* LaZn$_5$ (0001) (P6/mmm) with a W (110) (Im$\bar{3}$m) overlayer: r2SCAN+rVV10 work of separation 3.96 J/m², shortest distance across 2.55 Å, contact potential 0.0772 eV
* CaNb$_2$O$_6$ (010) (Pbcn) with a CaWO$_4$ (001) (I4$_1$/a) overlayer: r2SCAN+rVV10 work of separation 1.55 J/m², shortest distance across 2.09 Å, interface dipole -0.000330 eV
* Ta (110) on top of TiN (001): r2SCAN+rVV10 work of separation 2.78 J/m², work of adhesion (at most twice the metal's surface energy) 2.78 J/m², contact angle 91.5 degrees, spacing 1.60 Å
* InGaZnO$_4$ (11$\bar{2}$0) (R3m) with a BN (0001) (P6$_3$/mmc) overlayer: r2SCAN+rVV10 work of separation 0.403 J/m², shortest distance across 2.81 Å, interface dipole -0.515 eV
* AgYTe$_2$ (100) (P$\bar{4}$2$_1$m) with a Pd$_3$B (010) (Pnma) overlayer: r2SCAN+rVV10 (remark: this method failed a lab check: work of separation) work of separation 1.53 J/m²
* Ni$_3$Sn$_4$ (100) (C2/m) with a W (110) (Im$\bar{3}$m) overlayer: r2SCAN+rVV10 work of separation 3.52 J/m², shortest distance across 2.41 Å, contact potential 0.499 eV
* SnO (001) (P4/nmm) with a SrNb$_6$O$_{16}$ (010) (Amm2) overlayer: r2SCAN+rVV10 work of separation 0.485 J/m², shortest distance across 2.17 Å, interface dipole 1.24 eV
* ZnO (11$\bar{2}$0) (P6$_3$mc) with an Au (111) (Fm$\bar{3}$m) overlayer: r2SCAN+rVV10 (remark: this method failed a lab check: work of separation) work of separation 1.12 J/m²
* SnF$_4$ (001) (I4/mmm) with a CaPdF$_6$ (11$\bar{2}$0) (R$\bar{3}$) overlayer: r2SCAN+rVV10 work of separation 0.448 J/m², shortest distance across 2.13 Å, interface dipole -1.30 eV
* CdSe (110) (F$\bar{4}$3m) with a NaF (100) (Fm$\bar{3}$m) overlayer: r2SCAN+rVV10 work of separation 0.216 J/m², shortest distance across 2.39 Å, interface dipole -1.84 eV
* Ti$_2$O (01$\bar{1}$1) (P$\bar{3}$m1) with a MoN (10$\bar{1}$0) (P6$_3$mc) overlayer: r2SCAN+rVV10 work of separation 4.04 J/m², shortest distance across 1.89 Å, contact potential 1.24 eV
* MoTe$_2$ (001) (P2$_1$/m) with a ScPt$_3$ (110) (Pm$\bar{3}$m) overlayer: r2SCAN+rVV10 work of separation 1.73 J/m², shortest distance across 2.54 Å, contact potential 0.0996 eV
* GaS (0001) (P6$_3$/mmc) with a HfS$_2$ (0001) (P$\bar{3}$m1) overlayer: r2SCAN+rVV10 work of separation 0.291 J/m², shortest distance across 3.70 Å, interface dipole 0.0386 eV
* ZnS (111)B (F$\bar{4}$3m) with an Al (111) (Fm$\bar{3}$m) overlayer, fit 3: r2SCAN+rVV10 (remark: this method failed a lab check: work of separation) work of separation 0.881 J/m²
* Ba$_4$Ta$_2$O$_9$ (10$\bar{1}$0) (P6$_3$/m) with an InP (110) (F$\bar{4}$3m) overlayer: r2SCAN+rVV10 work of separation 0.713 J/m², shortest distance across 2.14 Å, interface dipole 2.04 eV
* V$_2$AlC (0001) (P6$_3$/mmc) with a RuO$_2$ (101) (P4$_2$/mnm) overlayer: r2SCAN+rVV10 work of separation 5.14 J/m², shortest distance across 1.77 Å, contact potential 0.425 eV